Within PET-OMat-S (machine-learned potential), CuZr₂ (110) [C2/m] (d_slab = 12.0 Å) is found to have a surface energy of 1.62 J/m².
HfTiC₂ (101̄0) [R3̄m] (d_slab = 5.5 Å) was studied in PET-MAD-S 1.6 (machine-learned potential), where its surface energy equals 4.13 J/m².
Sn_{Mn} in InMnO₃ [P6₃/mmc] (25% Sn substitution) was studied in hybrid DFT (HSE06) (remark: not the ground state), where its net spin moment of the cell equals 12.29 μB and its largest spin moment on one atom equals 3.358 μB.
RbC₈ (101̄0) [P6/mmm] (d_slab = 12.8 Å) was studied in DFT-PBE, where its density of states within about 0.2 eV of the Fermi level equals 0.491 states/eV per atom.
Within DFT-PBEsol, a (111) film of SrF₂ (thickness: approx. 10 Å) is found to have an ionization potential of 7.77 eV.
Within DFT-PBEsol, a neutral Al vacancy (next to 3 P and 1 Sb) in In4Al2PSb5 [P3m1] (36-atom cell) is found to have a theoretical gap between filled and empty levels of 0.000 eV.
2H-GaP (112̄0) (d_slab = 3.9 Å) was studied in DFT-PBE, where its electron affinity equals 3.79 eV. Experimentally, GaP (F-43m) has an electron affinity of 3.7 eV.
SnSi₃O₈ [P2] was studied in SevenNet-l3i5 (machine-learned potential), where its energy of formation equals -2.22 eV per atom.
Within DFT (r2SCAN), Co₃Pd [Pmm2] is found to have an energy of formation of 0.05 eV per atom.
Co_{Ni} (q = 0) in CoNiSi₄ [Pmmn] (24-atom supercell, elemental reference states) was studied in MACE-MPA-0 (machine-learned potential), where its defect formation energy equals -0.39 eV.
V_{Si} (q = 0) (site 4 of 5) in Ti₈Si₇Ge [C2/m] (32-atom supercell, elemental reference states) was studied in DFT-PBEsol, where its defect formation energy equals 2.31 eV.
Within hybrid DFT (HSE06), Ba₂S₃ [I4₁md] is found to have a theoretical band gap of 2.67 eV.
zinc-blende InBi (110) (d_slab = 9.5 Å) was studied in DFT-PBEsol, where its mean distance to the nearest neighbour equals 2.899 Å, its distance between the film's outermost nuclei equals 7.814 Å and its shortest distance between two atoms equals 2.892 Å.
The (100) surface of Mo3B2 [P4/mbm] (12.1 Å film) was studied in PET-OMAD-S (machine-learned potential), where its surface energy equals 3.35 J/m².
MgZnGeO₄ [C2/m] was studied in MACE-MPA-0 (machine-learned potential), where its energy of formation equals -2.01 eV per atom.
Within PBE+D3(BJ), V_{B} (q = 0) (site 3 of 5) in B₅NP₄ [Cm] (30-atom supercell, elemental reference states) (remark: doubtful: it includes the strain energy of another functional's geometry) is found to have a defect formation energy of 1.95 eV.
Ga₂AlP₂As (112̄0) [P3m1] (d_slab = 5.9 Å) was studied in MACE-MPA-0 (machine-learned potential), where its surface energy equals 0.71 J/m².
rhombohedral YOF (0001) (d_slab = 6.3 Å) was studied in DFT (LDA), where its electron affinity equals 2.01 eV.
BaAl₄ [I4/mmm] was studied in DFT-PBEsol (remark: doubtful: it includes the strain energy of another functional's geometry), where its energy of formation equals -0.25 eV per atom. When BaAl4 (I4/mmm) is measured, the formation enthalpy is -28 kcal/mol (298 K).
TiTaNb₂C₂ [P3m1] was studied in DFT-PBEsol, where its density of states within about 0.4 eV of the Fermi level equals 0.592 states/eV per atom.
Within r2SCAN+D4, V_{Te} (q = 0) (site 1 of 3) in a sheet of Sb₄SeTe₅ (20-atom host supercell) (remark: doubtful) is found to have an ionization potential of 4.66 eV.
BiSbS3 [R3m] was studied in DFT-PBE, where its theoretical smallest direct gap equals 0.380 eV.
Within DFT-PBE, the (001) surface of HfWO4 [P21] (10.4 Å film) is found to have a work function of 2.75 eV.
Within DFT-PBEsol, TiNbO₄ [I4̄m2] is found to have a lattice constant a of 3.903 Å, a lattice constant c of 9.561 Å, a density of 4.670 g/cm³, a mean distance to the nearest neighbour of 1.988 Å and a shortest distance between two atoms of 1.988 Å.
Ni₂AsBi (112̄0) [P6̄m2] (d_slab = 7.6 Å) was studied in PBE+rVV10L, where its density of states within about 0.2 eV of the Fermi level equals 0.632 states/eV per atom.
Within PBE+D3(BJ), a sheet of ZrSSe [R3m] (3 layers) (remark: doubtful) is found to have an ionization potential of 5.83 eV.
Ti2CrWC4 [R-3m] was studied in DFT-PBEsol, where its density of states within about 0.4 eV of the Fermi level equals 0.490 states/eV per atom.
Within MACE-MPA-0 (machine-learned potential), clinopyroxene MgGeO₃ (001) [C2/c] (d_slab = 7.7 Å) is found to have a surface energy of 1.21 J/m².
Co₂NiSi₆ [P3̄m1] was studied in PET-OMat-S (machine-learned potential), where its energy of formation equals -0.44 eV per atom.
Within DFT-PBEsol, CaNi₂Si (101̄0) [P6₃/mmc] (d_slab = 3.4 Å) is found to have a theoretical band gap of 0.00 eV.
V_{K} (q = 0) in KLaTi₂O₆ [Amm2] (40-atom supercell, elemental reference states) was studied in DFT-PBEsol, where its defect formation energy equals 4.19 eV.
Within DFT-PBE, the (0001) face of low quartz (SiO₂) (d_slab = 5.5 Å) (remark: doubtful: it includes the strain energy of another functional's geometry) is found to have a surface energy of 2.27 J/m². In experiments on SiO2 (quartz, P3121), the mean surface energy is 0.78 J/m² (powder).